DFT results

The nitrogen-silicon pair (N(O)–Si(Y)) in C-type Y2O3 (charge +3, spin 1/2, on the Y site with 6 O at a mean 2.28 Å, about C1 symmetry, nucleus: Y with 6 O at 2.17 to 2.66 Å, 3.48 Å from the atom with the most spin) was studied in r2SCAN on HSE06 geometries (remark: the isotropic part lacks core polarization), where its isotropic ⁸⁹Y hyperfine coupling a equals -5.17 MHz and its axial ⁸⁹Y hyperfine coupling b (A∥ = a + 2b) equals -0.93 MHz.

Within r2SCAN+rVV10, a C atom (bonded to 3 H and Si; one of 3 alike) of intact adsorbed SiMe3(NMe2) on beta-Ga2O3 (010) (clean surface) (adsorbate coverage of 0.73 per nm²) (remark: the surface is metastable, as it has a lower form) is found to have a bond length C-H of 1.09 Å, a bond length C-Si of 1.86 Å and a height above the adsorbate-free surface's top heavy atom of 2.3 Å.

Randomly placed Ag atoms on Rh sites in Rh [Fm-3m] (2.9 per 100 lattice sites) was studied in r2SCAN on PBEsol geometries, where its density of states at the Fermi level equals 1.2 states/(eV atom).

Within r²SCAN, a Ga atom (bonded to 5 O at 1.83 to 2.28 Å) in amorphous indium-gallium oxide (1:2 In:Ga) (defect-free, melt-quenched sample 6) (remark: such values missed their lab check; a learned potential made the glass) is found to have a quadrupole coupling C_Q of ⁷¹Ga of 16.0 MHz and a field-gradient asymmetry η of 0.73.